Simulation summary

A neutral Sb atom on Si's site in bare Si(001)-2×1 surface (2.36 nm² supercell) was studied in r2SCAN+rVV10, where its average Sb-host bond distance d<sub>avg</sub> (surface atomic layer) equals 2.63 Å, its mean Sb–host bond distance with Sb in the 2nd atomic layer equals 2.59 Å, its mean length of the Sb atom's bonds to the host (in the third atomic layer (between the dimer rows)) equals 2.59 Å, its mean length of the Sb atom's bonds to the host (in the third atomic layer (under a dimer row)) equals 2.78 Å, its mean length of the Sb atom's bonds to the host (in the fourth atomic layer (between the dimer rows)) equals 2.59 Å and its mean length of the Sb atom's bonds to the host (in the fourth atomic layer (under a dimer row)) equals 2.56 Å.